First-principles data

compound	symmetry	functional	result
YAuAgIn	F4̄3m, #216	PET-OMat-S (machine-learned potential)	shear modulus (Hill average) 19.72 GPa; Young's modulus (Hill average) 54.71 GPa; elastic constant C11 90.27 GPa; elastic constant C12 75.94 GPa; elastic constant C44 37.72 GPa; Poisson's ratio (Hill average) 0.387
Hg₂Zn₂STe₃	Pm, #6	Stillinger-Weber (force field)	shear modulus (Hill average) 17.26 GPa; Young's modulus (Hill average) 46.99 GPa; Poisson's ratio (Hill average) 0.361; longitudinal speed of sound in a polycrystal 3.381 km/s; transverse speed of sound in a polycrystal 1.576 km/s; elastic Debye temperature 173.4 K
ZrZn5	Cmmm	PET-MAD-S 1.6 (machine-learned potential)	shear modulus (Hill average) 43.86 GPa; Young's modulus (Hill average) 113.0 GPa; Poisson's ratio (Hill average) 0.289; longitudinal speed of sound in a polycrystal 4.470 km/s; transverse speed of sound in a polycrystal 2.436 km/s; elastic Debye temperature 323.4 K
CuHg₂GaTe₂SeS	P1, #1	PET-OMat-S (machine-learned potential)	shear modulus (Hill average) 17.79 GPa; Young's modulus (Hill average) 47.12 GPa; highest zone-centre vibration of the computed cell 274.8 cm⁻¹; energy of mixing from CuHg2GaTe3S and CuHg2GaSe3S in the Cm structure 1.280 meV/atom; Poisson's ratio (Hill average) 0.325; longitudinal speed of sound in a polycrystal 3.217 km/s
ordered Cd₀.₆Zn₀.₄Te	I4̄m2, #119	PET-OMat-S (machine-learned potential)	shear modulus (Hill average) 15.89 GPa; Young's modulus (Hill average) 41.71 GPa; elastic constant C11 61.38 GPa; elastic constant C12 18.11 GPa; elastic constant C13 31.00 GPa; elastic constant C33 51.00 GPa
SnSi₃Ge₃C	Cm, #8	GGA-PBEsol	shear modulus (Hill average) 45.55 GPa; Young's modulus (Hill average) 116.3 GPa; highest zone-centre vibration of the computed cell 623.5 cm⁻¹; energy of mixing from SnSi6C and SnGe6C in the Cm structure 26.52 meV/atom; Poisson's ratio (Hill average) 0.277; Vickers hardness (empirical estimate) 6.878 GPa
TaB₄ (tantalum tetraboride)	P6₃/mmc, #194	PET-OMAD-S (machine-learned potential)	shear modulus (Hill average) 152.9 GPa; Young's modulus (Hill average) 378.0 GPa; elastic constant C11 399.1 GPa; elastic constant C12 136.7 GPa; elastic constant C13 91.82 GPa; elastic constant C33 769.0 GPa
TiSe₂ (titanium(IV) selenide)	Fd3̄m, #227	GGA-PBEsol	shear modulus (Hill average) 24.70 GPa; Young's modulus (Hill average) 63.35 GPa; elastic constant C11 72.86 GPa; elastic constant C12 36.43 GPa; elastic constant C44 30.28 GPa; Poisson's ratio (Hill average) 0.283